When O2 adsorbed on Rh(111) precovered with 9.9 O per nm² (1.01 nm² cell) is calculated with RPBE//rev-vdW-DF2 (remark: the same calculation in rev-vdW-DF2 missed its lab check on clean surfaces; the layer rearranges into a higher form than its reference, and a lower one may exist; the search may have missed a lower arrangement of the layer), the adsorption energy ΔE_ads (exothermic negative) is 0.36 eV.
We ran HSE06 on r2SCAN geometries on an H atom (neighbours In at 1.85 Å (which has 4 O), In at 2.00 Å (4 O), In at 2.39 Å (5 O); nearest O at 2.55 and 2.58 Å) at an O vacancy holding one H (charge -1; as H on metal; the missing O was bonded to 4 In; nearest metals In at 1.7 Å, In at 2.2 Å, In at 2.3 Å, In at 2.6 Å and In at 3.7 Å) in amorphous oxide with a metal composition of In:Ga:Zn = 5:1:6 (remark: such values missed their lab check, which had only other elements; a learned potential made the glass; it may ionize in a larger cell; metals trap two of the electrons, and in HSE06 such forms are almost never as stable as charge +1) and found that its electric quadrupole coupling constant C_Q of the ²H nucleus is 0.055 MHz and its quadrupolar asymmetry is 0.23.
We ran r2SCAN on an O atom (bonded to 2 In and 1 Ga; 3.85 Å from the defect) at an O vacancy (charge +2; the missing O was bonded to 2 In and 1 Zn; nearest metals In at 2.5 Å, Zn at 2.6 Å, In at 2.7 Å, Ga at 3.3 Å and Ga at 3.6 Å) in low-density non-crystalline InGaZnO4 (mass density 4.75 g/cm³) (remark: such values missed their lab check; a learned potential made the glass; the structure isn't a minimum in HSE06; includes a lasting rearrangement of the glass) and found that its ¹⁷O QCC (C_Q) is 4.14 MHz and its quadrupolar asymmetry is 0.54.
We ran r2SCAN+rVV10 on the band of the O-H stretch of hydrogen-bonded OH bonded to two Al (the 2nd highest in wavenumber of 3 such; 3 modes per cell) at the reacting site after the step O-H* + MoF6 → O-MoF5* + HF on α-Al2O3(0001) (hydroxylated, bridging OH: 15.3 nm⁻²) (A_cell = 1.4 nm²) (remark: such values missed their lab check in r2SCAN+rVV10; the product may have lower forms; rough for a hydrogen-bonded group) and found that its fundamental frequency in the Morse oscillator model is 3570 cm-1.
When a surface Co atom (bonded to 9 Co, and to F of the adsorbate; 0.1 Å above the adsorbate-free surface's top heavy atom; one of 5 alike) beside the adsorbed product of the step MoF6 → MoF5* + F* on clean Co(0001) surface (adsorbate coverage of 1.19 per nm²) is calculated with PBEsol ΔSCF on r2SCAN+rVV10 geometries (remark: its lab check passed, but had no case like this; the product may have lower forms; about the mean of a spin-split line), the Co 2p3/2 chemical shift referenced to the substrate's own Co 2p3/2 line is -0.12 eV.
We ran HSE06-D3//r2SCAN+rVV10 on EtSH adsorbed on hydroxylated monoclinic ZrO2(-111), with 4.5 bridging OH per nm² (coverage 0.75 per nm², reacted: split into C2H5S (on Zr) and H (on O), 1 S-H bond opened) (remark: not checked against measurements; other products may be lower) and found that its reactive adsorption energy relative to the gas-phase molecule (negative = exothermic) is -1.59 eV.
When a substitutional Ge impurity at the Sn site in rutile SnO2 (P4_2/mnm, #136) is calculated with r2SCAN with HSE06 band edges + a polaron self-interaction correction (remark: such peaks were too low in GaN), the free-to-bound emission peak (radiative electron capture, initial q = +1) is 1.59 eV.
When P_i diffusion in GaAs (path: the lowest for long-range travel, charge +1) is calculated with r2SCAN (remark: a rival form or path lies close; this method missed its lab check), the Em(ΔV/V0 = -1.5%, hydrostatic strain) is 0.661 eV, the Em(ΔV/V0 = +1.5%, hydrostatic strain) is 0.667 eV, the lowest migration barrier over all orientations under -2% biaxial strain in the (001) plane is 0.868 eV, the lowest migration barrier over all orientations with uniaxial stress along [110] giving -1% strain is 0.702 eV and the lowest migration barrier over all orientations with uniaxial stress along [110] giving +1% strain is 0.665 eV.
When a Pt interstitial in 4H-SiC (P6_3mc, #186) (net magnetization 1 μB (q = -1), 0 μB (q = -2)) is calculated with HSE06, the configuration coordinate displacement ΔQ for the -1/-2 transition is 1.47 amu^½ Å and the max. atomic displacement, -1/-2 is 0.12 Å.
We ran r2SCAN + Landauer transport on the Ir2Si-terminated MnP-type IrSi(101) / 7.3 F atoms per nm² / Ir2Si-terminated MnP-type IrSi(101) junction (sequence given from the bottom, parallel close-packed rows, twinned leads) (remark: this method missed its lab check on sharp joins of pure metals; an idealized interface; may not be converged; a lower structure may exist) and found that its resistance–area product (RA) is 9.14 fΩ m², its ⟨R⟩, average electron reflection probability is 69.2 % and its specific Landauer conductance (per unit area) is 0.07569 ×10¹⁵ S/m².
We ran transition-state theory on optB88-vdW//r2SCAN+rVV10 on trimethylaluminium adsorbed on a full inhibitor layer of bis(dimethylamino)dimethylsilane (bound by SiMe2(NMe2)2 → SiC6H17N2* + ½ H2; 1.9 per nm²) on clean Ru(0001) surface (1.57 nm² slab cell, gas phase at 10 Pa) (remark: not checked against measurements; with estimated vibrations) and found that its log₁₀ of the equilibrium fractional surface coverage of the undissociated molecule at 250 °C, reactions excluded is -3.5.
We ran RPBE//r2SCAN+rVV10 on the reaction O-Hf(NEtMe)3* → O-HfH(NEtMe)2* + MeN=CHMe (β-hydride elimination; following O-H* + Hf(NEtMe)4 → O-Hf(NEtMe)3* + HNEtMe; the grafted Hf is bonded to two O of the surface) on hydroxylated monoclinic-phase HfO2 (-111), OH site density 2.3 per nm² terminal plus 2.3 per nm² bridging (lateral cell area of 1.31 nm²) (remark: not checked against measurements) and found that its forward activation energy is 2.10 eV, its reverse barrier from the adsorbed products is 0.35 eV and its maximum uphill energy along the full pathway through desorption, from any state to any later one is 2.10 eV.